Simulation summary

Crystal & Space group & System & Theory & Remark & Result & expt. \\
\hline
Ru$_2$CeAs$_2$ & I4/mmm, no. 139 & (001)-plane biaxial strain: +2%, cell clamped out of plane & DFT-PBEsol & doubtful & D(E) averaged from about 0.2 eV below to about 0.2 eV above E$_F$ 2.104 states/eV per atom & - \\
AlInB$_2$N$_4$ & I$\bar{4}$2m, no. 121 & - & DFT-r2SCAN & - & lattice constant a 4.083 Å; lattice parameter c 8.667 Å; ρ 5.043 g/cm^3; ⟨d$_{NN}$⟩ 1.746 Å & - \\
Mn2Fe2Ge2N & C2/m & - & DFT-PBEsol & - & magnetic moment per atom 0.60 Bohr magnetons per atom & - \\
SnCdPb$_2$Te$_4$ & R3m, no. 160 & ε_[0001] = -1.5%, uniaxial & DFT-HSE06 & doubtful: the cell may not be fully relaxed & ⟨d$_{NN}$⟩ 3.151 Å; shortest Cd nearest-neighbour distance 3.059 Å; longest Cd bond length in the first coordination shell 3.097 Å & - \\
GeC & P6$_3$/mmc, no. 194 & ε_[0001] = -2.4%, uniaxial & evGW0@r²SCAN & - & computed E$_g$ 0.68 eV & - \\
RuO$_2$ & P4$_2$/mnm, no. 136 & +2.25% [100]/[001] shear strain & DFT-PBEsol & - & D(E) averaged from about 0.2 eV below to about 0.2 eV above E$_F$ 0.589 states/eV per atom; E$_{strain}$ 1.867 meV atom⁻¹; τ$_{shear}$ 2.593 GPa & - \\
MoWSSe$_3$ & P2$_1$/m, no. 11 & external pressure of 1.5 GPa & rev-vdW-DF2 & - & direction-averaged hole mass m$_h$ (harmonic mean) 0.872 m_e & - \\
Cu$_3$Ag$_5$ & I4mm, no. 107 & ε_[100] = -1%, uniaxial & DFT-r2SCAN & - & V/N 15.1 Å^3/atom & - \\
GaSF & P3m1, no. 156 & external pressure of 2 GPa & HSE06+D3 & - & computed E$_g$ 4.70 eV & - \\
CuBaO$_2$ & Cmmm, no. 65 & ε_[010] = -0.8%, uniaxial & DFT-PBEsol & - & V/N 14.8 Å^3/atom & - \\
CdPb$_4$S$_5$ & I4/mmm, no. 139 & - & DFT-PBEsol & - & extinction coefficient at 193 nm 1.659 & - \\
Ag$_2$Cd$_2$Pt & Cm, no. 8 & - & DFT-HSE06 & - & D(E) averaged from about 0.2 eV below to about 0.2 eV above E$_F$ 0.276 states/eV per atom & - \\
FeLuGe$_2$ & Cmcm, no. 63 & (001) in-plane biaxial strain of -3% & DFT-HSE06 & - & computed E$_g$ 0.00 eV & - \\
AlAg$_2$Ti & P4/mmm, no. 123 & - & rMS-RPBEl & - & ΔE$_f$ -0.12 eV atom⁻¹ & - \\
tetragonal Ti$_{4}$MoWNi$_{2}$ & P4/mmm & - & DFT-HSE06 & - & bulk elastic modulus 177 GPa & - \\
tetragonal TiNbWRu$_{3}$ & P4mm, tetragonal & - & DFT-PBEsol & - & V/N 14.7 Å^3/atom & - \\
MoBiN$_2$ & R$\bar{3}$m, no. 166 & - & DFT (LDA) & - & D(E) averaged from about 0.2 eV below to about 0.2 eV above E$_F$ 0.767 states/eV per atom; avg. Fermi velocity v$_F$ 3.735 10⁵ m/s & - \\
Bi$_2$FeSrO$_6$ & R3, no. 146 & - & DFT-r2SCAN & - & magnetic moment per atom 0.40 Bohr magnetons per atom & - \\
Hf2CrMn & Fm-3m & -2% uniaxial strain along [111] & DFT (LDA) & - & magnetic moment per atom 0.51 Bohr magnetons per atom & - \\
pyrite-type SnO$_2$ & Pa$\bar{3}$, no. 205 & +3.38% [110]/[001] shear strain & DFT-r2SCAN & doubtful & direction-averaged hole mass m$_h$ (harmonic mean) 2.264 m_e & - \\
Ge$_2$SnSiO$_8$ & Imm2, no. 44 & - & SevenNet-0+D3(BJ) (machine-learned potential) & - & ΔE$_f$ -1.95 eV atom⁻¹ & - \\
NiPdCo$_2$Pt$_4$ & Amm2, no. 38 & - & DFT-HSE06 & - & magnetic moment per atom 0.95 Bohr magnetons per atom & - \\
OsKRbO$_2$F$_4$ & Cm, no. 8 & external pressure of 16 GPa & HSEsol & - & computed direct gap E$_g$,dir 3.081 eV & - \\
GaB$_2$NP$_2$ & P3m1, no. 156 & - & DFT-HSE06 & - & polycrystalline shear wave velocity 5.991 km/s; θ$_D$^el 865.2 K & - \\
ZrTi$_5$MoN$_7$ & R3m, no. 160 & - & AM05 & doubtful: it includes the strain energy of another functional's geometry & ΔE$_f$ -1.59 eV atom⁻¹ & - \\
BiPtMgLi & F$\bar{4}$3m, no. 216 & - & rMS-RPBEl & - & ΔE$_f$ -0.50 eV atom⁻¹ & - \\
C$_7$H$_8$S & P2$_1$, no. 4 & external pressure of 4 GPa & r²SCAN+rVV10 & - & computed direct gap E$_g$,dir 3.481 eV & - \\
InMn$_4$Ti & F$\bar{4}$3m, no. 216 & - & AM05+SOC & doubtful & magnetic moment per atom 1.49 Bohr magnetons per atom & - \\
CdS & I$\bar{4}$m2, no. 119 & with the lattice vectors of MnS & DFT-PBEsol & - & conduction-band effective mass 0.15 m_e & unstrained CdS (phase not stated): electron mass 0.21 m_e (averaged effective mass) \\
Al$_4$Co$_3$ & I4/mmm, no. 139 & (001) in-plane biaxial strain of -0.75% & SevenNet-0 (machine-learned potential) & doubtful: it relaxed to a cell whose proportions differ from the given one's by over 8% & E$_{strain}$ 0.702 meV atom⁻¹; mean in-plane stress (negative in compression) -1.179 GPa & - \\
C$_{10}$H$_{10}$At$_2$N$_2$Pd & C2/m, no. 12 & - & r²SCAN+rVV10 & - & direction-averaged hole mass m$_h$ (harmonic mean) 1.457 m_e & - \\
PbFeBa$_2$O$_6$ & Fm$\bar{3}$m, no. 225 & external pressure of 3 GPa & LDA+U+SOC & not the ground state & D(E) averaged from about 0.2 eV below to about 0.2 eV above E$_F$ 0.132 states/eV per atom; highest spin magnetic moment among all atomic sites 3.606 Bohr magnetons; maximum on-site orbital magnetic moment (absolute value) 0.016 Bohr magnetons & - \\